[r2SCAN] reconstructed amorphous InGaZnO4 with OH, plus 0.9 HCl per nm², recoil ejection of Cl from the surface, kick along the outward normal to the Cl atom, which has 1 Cl-In bond to the surface and is outermost, 1.16 nm² cell at 0 K (remark: a learned potential made the glass): d(Cl–In) for the bond to the surface before the kick = 2.41 Å, q(Cl) of the kicked atom (Bader partitioning, before recoil) = -0.66 e, mean Bader charge on the bonded In neighbors before the kick = 1.89 e